| Formula | System | Theory | Remark | Result |
|---|---|---|---|---|
| β-Si3N4(0001) with 6.0 Si-H/nm² and 6.0 NH/nm² | reaction Si-H* + HfCp(NMe2)3 → Si-Hf(C5H5)(NMe2)2* + HNMe2 (HfCp(NMe2)3 = (cyclopentadienyl)tris(dimethylamido)hafnium), 1.50 nm² cell, gas at 10 Pa | transition-state theory on HSE06-D3(BJ)//r²SCAN+rVV10 | r2SCAN+rVV10 missed its lab check on sticking probabilities; a lower path may exist; with estimated vibrations | log10(r_net / s⁻¹) per site at 150 °C, competing reactions neglected -19.7; log10(r_net / s⁻¹) per site at 250 °C, competing reactions neglected -17.0; log10(r_net / s⁻¹) per site at 350 °C, competing reactions neglected -15.1; log10(r_net / s⁻¹) per site at 450 °C, competing reactions neglected -13.8 |
| bare Ru(10-10) | reaction [C6H5N]H* + Hf(NMe2)4 → [C6H5N]Hf(NMe2)3* + HNMe2 (Hf(NMe2)4 = tetrakis(dimethylamido)hafnium) at a full inhibitor layer of aniline (bound by aniline → C6H6N* + ½ H2; 3.3 per nm²), 0.92 nm² cell, gas at 10 Pa | transition-state theory on r²SCAN+rVV10 | not checked against measurements; crowded by its periodic images; r2SCAN+rVV10's magnetism here may be an artefact; with estimated vibrations | log10(r_net / s⁻¹) per site at 150 °C, competing reactions neglected -13.0; log10(r_net / s⁻¹) per site at 250 °C, competing reactions neglected -11.9; log10(r_net / s⁻¹) per site at 350 °C, competing reactions neglected -11.0 |
| amorphous SiO2 with 4.1 OH per nm² | reaction Ru(tmm)(CO)3 → Ru(tmm)(CO)2* + CO (Ru(tmm)(CO)3 = tricarbonyl(trimethylenemethane)ruthenium) at a full inhibitor layer of phenylphosphonic acid (bound by PhPO3H2 + OH* → PC6H6O3* + H2O; 3.4 per nm²), less one molecule per cell,, 1.45 nm² cell, gas at 10 Pa | transition-state theory on rev-vdW-DF2//r²SCAN+rVV10 | not checked against measurements; a higher saddle may lie on the way; an upper limit; assumes that the by-product leaves freely; from a constrained structure, not a true saddle; one patch of a glass that a learned potential made; the constraint may raise the top; the final products' energy is unknown; the slab has a lower form; with estimated vibrations | log10(r_net / s⁻¹) per site at 150 °C, competing reactions neglected -35.3; log10(r_net / s⁻¹) per site at 250 °C, competing reactions neglected -28.9; log10(r_net / s⁻¹) per site at 350 °C, competing reactions neglected -24.5 |
| amorphous Al2O3 with 7.2 OH per nm² | reaction O-H* + Ru(C6H6)(chd) → O-Ru(C6H6)(chd·H)* (Ru(C6H6)(chd) = (benzene)(1,3-cyclohexadiene)ruthenium), 1.11 nm² cell, gas at 10 Pa | transition-state theory on ωB97M-V//r²SCAN+rVV10 | r2SCAN+rVV10 missed its lab check on sticking probabilities; a lower path may exist; includes a surface proton's move; one patch of a glass that a learned potential made; other bonds change too; the product can fall back, so it assumes a further step that takes 1 s; the slab has a lower form | log10(r_net / s⁻¹) per site at 150 °C, competing reactions neglected -2.4; log10(r_net / s⁻¹) per site at 250 °C, competing reactions neglected -4.9; log10(r_net / s⁻¹) per site at 350 °C, competing reactions neglected -6.6; log10(r_net / s⁻¹) per site at 450 °C, competing reactions neglected -7.8 |
| clean tungsten (110) surface | reaction [C8H18O3P]H* + Hf(NMe2)4 → [C8H18O3P]Hf(NMe2)3* + HNMe2 (Hf(NMe2)4 = tetrakis(dimethylamido)hafnium) at a full inhibitor layer of octylphosphonic acid (bound by OctPO3H2 → PC8H18O3* + ½ H2; 5.4 per nm²), 1.48 nm² cell, gas at 10 Pa | transition-state theory on optB88-vdW//r²SCAN+rVV10 | not checked against measurements; from a constrained structure, not a true saddle; the final products' energy is unknown; with estimated vibrations | log10(r_net / s⁻¹) per site at 150 °C, competing reactions neglected -105.3; log10(r_net / s⁻¹) per site at 250 °C, competing reactions neglected -86.5; log10(r_net / s⁻¹) per site at 350 °C, competing reactions neglected -73.7 |
| bare cubic TaN(100), distorted | reaction Mo(C6H6)2 → Mo(C6H6)* + C6H6*, 1.54 nm² cell, gas at 10 Pa | transition-state theory on optB88-vdW//r²SCAN+rVV10 | r2SCAN+rVV10 missed its lab check on sticking probabilities; a lower, reacted state exists; a structure isn't fully relaxed; crowded by its periodic images; from a constrained structure, not a true saddle; its electronic state is in doubt; the ideal slab's distortion is peculiar to this cell; with estimated vibrations | log10(r_net / s⁻¹) per site at 150 °C, competing reactions neglected 4.2; log10(r_net / s⁻¹) per site at 250 °C, competing reactions neglected 4.2; log10(r_net / s⁻¹) per site at 350 °C, competing reactions neglected 4.1; log10(r_net / s⁻¹) per site at 450 °C, competing reactions neglected 4.1 |
| clean molybdenum (110) surface | reaction C4H10O3P* → C4H10O2P* + O* at a full inhibitor layer of butylphosphonic acid (bound by BuPO3H2 → PC4H10O3* + ½ H2; 5.9 per nm²), 1.54 nm² cell | transition-state theory on optB88-vdW//r²SCAN+rVV10 | r2SCAN+rVV10 missed its lab check on layers' densities and losses; a structure isn't fully relaxed; faster ways of decomposing weren't searched; other bonds change too; the product can fall back, so it assumes a further step that takes 1 s; the products may lie far above their lowest places; with estimated vibrations | log10(r_net / s⁻¹) per site at 250 °C, competing reactions neglected -0.8; log10(r_net / s⁻¹) per site at 350 °C, competing reactions neglected -0.6; log10(r_net / s⁻¹) per site at 450 °C, competing reactions neglected -0.5 |
| clean TiN(100) | reaction MoCl5 → MoCl4* + Cl* at a full inhibitor layer of phenol (bound by phenol → C6H5O* + ½ H2; 5.6 per nm²), less one molecule per cell,, 1.78 nm² cell, gas at 10 Pa | transition-state theory on optB88-vdW//r²SCAN+rVV10 | not checked against measurements; each molecule is taken to wait as the bound ion; from a constrained structure, not a true saddle; its electronic state is in doubt; the adsorbed precursor is ionized, so this holds only at about one per cell; the top may be a constrained point on the way into the layer; with estimated vibrations | log10(r_net / s⁻¹) per site at 250 °C, competing reactions neglected -9.3; log10(r_net / s⁻¹) per site at 400 °C, competing reactions neglected -4.9; log10(r_net / s⁻¹) per site at 550 °C, competing reactions neglected -3.9 |
| disordered RuO2/Ru(0001) with 3.8 OH nm⁻², a stand-in for ruthenium's native oxide | reaction O-H* + Ru(chd)(CO)3 → O-Ru(CO)3(chd·H)* (Ru(chd)(CO)3 = tricarbonyl(1,3-cyclohexadiene)ruthenium), 1.57 nm² cell, gas at 10 Pa | transition-state theory on optB88-vdW//r²SCAN+rVV10 | r2SCAN+rVV10 missed its lab check on sticking probabilities; a lower, reacted state exists; its electronic state is in doubt; one patch of a glass that a learned potential made; other bonds change too; the product can fall back, so it assumes a further step that takes 1 s; with estimated vibrations | log10(r_net / s⁻¹) per site at 150 °C, competing reactions neglected -8.8; log10(r_net / s⁻¹) per site at 250 °C, competing reactions neglected -9.3; log10(r_net / s⁻¹) per site at 350 °C, competing reactions neglected -10.4; log10(r_net / s⁻¹) per site at 450 °C, competing reactions neglected -11.1 |
| clean iridium (111) surface | reaction Ru(tmm)(CO)3 → C7H5O3Ru* + H* (by C-H scission; Ru(tmm)(CO)3 = tricarbonyl(trimethylenemethane)ruthenium) at a full inhibitor layer of aniline (bound by aniline → aniline*; 1.3 per nm²), 1.59 nm² cell, gas at 10 Pa | transition-state theory on r²SCAN+rVV10 | not checked against measurements; other bonds change too; with estimated vibrations | log10(r_net / s⁻¹) per site at 150 °C, competing reactions neglected 4.2; log10(r_net / s⁻¹) per site at 250 °C, competing reactions neglected 4.2; log10(r_net / s⁻¹) per site at 350 °C, competing reactions neglected 4.1 |
| Si0.5Ge0.5(100) surface with each dimer's Si bearing OH and its Ge bearing H, on alternate sides of the dimer row | reaction Ge-H* + MoO2Cl2 → Ge-(MoO2Cl2·H)*, 1.22 nm² cell, gas at 10 Pa | transition-state theory on optB88-vdW//r²SCAN+rVV10 | r2SCAN+rVV10 missed its lab check on sticking probabilities; a lower, reacted state exists; one random arrangement of the alloy; the product can fall back, so it assumes a further step that takes 1 s; with estimated vibrations | log10(r_net / s⁻¹) per site at 150 °C, competing reactions neglected -5.0; log10(r_net / s⁻¹) per site at 250 °C, competing reactions neglected -6.7; log10(r_net / s⁻¹) per site at 350 °C, competing reactions neglected -7.9; log10(r_net / s⁻¹) per site at 450 °C, competing reactions neglected -8.7 |
| amorphous MoO3 with 4.1 × 10¹⁴ OH/cm² (model of Mo native oxide) | reaction Ru(EtCp)2 → C14H17Ru* + H* (by C-H scission; Ru(EtCp)2 = bis(ethylcyclopentadienyl)ruthenium) at a full inhibitor layer of acetic acid (bound by AcOH + OH* → C2H3O2* + H2O; 4.1 per nm²), 1.46 nm² cell, gas at 10 Pa | transition-state theory on optB88-vdW//r²SCAN+rVV10 | not checked against measurements; a structure isn't fully relaxed; its electronic state is in doubt; one patch of a glass that a learned potential made; other bonds change too; the product can fall back, so it assumes a further step that takes 1 s; the reference layer relaxed to a lower form; with estimated vibrations | log10(r_net / s⁻¹) per site at 250 °C, competing reactions neglected -10.7; log10(r_net / s⁻¹) per site at 350 °C, competing reactions neglected -11.2 |
| monoclinic HfO2(001) after amination to coverages of 3.8 nm⁻² bridging NH2 and 3.8 nm⁻² bridging OH | reaction N-H* + Ru(EtCp)2 → N-Ru(EtCp)* + EtCpH (Ru(EtCp)2 = bis(ethylcyclopentadienyl)ruthenium), 1.06 nm² cell, gas at 10 Pa | transition-state theory on r²SCAN+rVV10 | this method missed its lab check on sticking probabilities; crowded by its periodic images; the slab has a lower form; with estimated vibrations | log10(r_net / s⁻¹) per site at 150 °C, competing reactions neglected -19.0; log10(r_net / s⁻¹) per site at 250 °C, competing reactions neglected -15.5; log10(r_net / s⁻¹) per site at 350 °C, competing reactions neglected -13.2; log10(r_net / s⁻¹) per site at 450 °C, competing reactions neglected -11.4 |
| H-passivated Si(110) with a single H bonded to every outermost Si atom | reaction GeCl4 → GeCl3* + Cl* (opening one of the surface's Si-Si bonds), 1.25 nm² cell, gas at 10 Pa | transition-state theory on HSE06-D3(BJ)//r²SCAN+rVV10 | r2SCAN+rVV10 missed its lab check on sticking probabilities; a lower path may exist; a structure isn't fully relaxed; with estimated vibrations | log10(r_net / s⁻¹) per site at 150 °C, competing reactions neglected -33.7; log10(r_net / s⁻¹) per site at 250 °C, competing reactions neglected -27.2; log10(r_net / s⁻¹) per site at 350 °C, competing reactions neglected -22.8; log10(r_net / s⁻¹) per site at 450 °C, competing reactions neglected -19.6 |
| bare CoSi2(111) with the surface stacking sequence Si/Co/Si | reaction [C4H9S]* + HfCl4 → Cl* + [C4H9S]HfCl3 at a full inhibitor layer of butanethiol (bound by BuSH → C4H9S* + H*; 3.6 per nm²), 1.10 nm² cell, gas at 10 Pa | transition-state theory on rev-vdW-DF2//r²SCAN+rVV10 | not checked against measurements; from a constrained structure, not a true saddle; with estimated vibrations | log10(r_net / s⁻¹) per site at 150 °C, competing reactions neglected -5.9; log10(r_net / s⁻¹) per site at 250 °C, competing reactions neglected -4.8; log10(r_net / s⁻¹) per site at 350 °C, competing reactions neglected -4.0 |
| OH-covered wurtzite CoO(0001) (5.7 bridging OH/nm²) as a model for the native oxide on Co | reaction O-H* + Ru(cymene)(chd) → O-Ru(chd)(cymene·H)* (Ru(cymene)(chd) = (1,3-cyclohexadiene)(p-cymene)ruthenium), 1.40 nm² cell, gas at 10 Pa | transition-state theory on r²SCAN+rVV10 | this method missed its lab check on sticking probabilities; a lower path may exist; the product can fall back, so it assumes a further step that takes 1 s; with estimated vibrations | log10(r_net / s⁻¹) per site at 150 °C, competing reactions neglected -12.2; log10(r_net / s⁻¹) per site at 250 °C, competing reactions neglected -12.9; log10(r_net / s⁻¹) per site at 350 °C, competing reactions neglected -13.4; log10(r_net / s⁻¹) per site at 450 °C, competing reactions neglected -13.8 |
| bare Pt(111) | reaction Hf(NMe2)4 → C8H23HfN4* + H* (by C-H scission; Hf(NMe2)4 = tetrakis(dimethylamido)hafnium) at a full inhibitor layer of acetic acid (bound by AcOH → C2H3O2* + ½ H2; 7.2 per nm²), less one molecule per cell,, 1.67 nm² cell, gas at 10 Pa | transition-state theory on rev-vdW-DF2//r²SCAN+rVV10 | not checked against measurements; a product has no bond to the surface, and might desorb; assumes that the H is carried off; from a constrained structure, not a true saddle; with estimated vibrations | log10(r_net / s⁻¹) per site at 150 °C, competing reactions neglected -11.2; log10(r_net / s⁻¹) per site at 250 °C, competing reactions neglected -10.2; log10(r_net / s⁻¹) per site at 350 °C, competing reactions neglected -9.5 |
| clean copper (111) surface | reaction [C6H6N]* + NiCp2 → C5H5* + [C6H6N]Ni(C5H5) (NiCp2 = bis(cyclopentadienyl)nickel) at a full inhibitor layer of aniline (bound by aniline → C6H6N* + ½ H2; 5.4 per nm²), less one molecule per cell,, 1.48 nm² cell, gas at 10 Pa | transition-state theory on r²SCAN+rVV10 | not checked against measurements; a higher saddle may lie on the way; a lower path may exist; an inhibitor lifts off the surface, over an unknown barrier; from a constrained structure, not a true saddle; with estimated vibrations | log10(r_net / s⁻¹) per site at 150 °C, competing reactions neglected -31.1; log10(r_net / s⁻¹) per site at 250 °C, competing reactions neglected -25.1; log10(r_net / s⁻¹) per site at 350 °C, competing reactions neglected -21.0 |
| a-WO3 with 4.1 OH/nm² (W native oxide model) | reaction Si(nPr)(OMe)3 → Si(nPr)(OMe)2* + OMe* (Si(nPr)(OMe)3 = trimethoxy(propyl)silane), 1.46 nm² cell, gas at 10 Pa | transition-state theory on optB88-vdW//r²SCAN+rVV10 | r2SCAN+rVV10 missed its lab check on sticking probabilities; a higher saddle may lie on the way; an unconfirmed saddle; from a constrained structure, not a true saddle; one patch of a glass that a learned potential made; the product can fall back, so it assumes a further step that takes 1 s; with estimated vibrations | log10(r_net / s⁻¹) per site at 150 °C, competing reactions neglected -2.1; log10(r_net / s⁻¹) per site at 250 °C, competing reactions neglected -4.9; log10(r_net / s⁻¹) per site at 350 °C, competing reactions neglected -7.1; log10(r_net / s⁻¹) per site at 450 °C, competing reactions neglected -8.6 |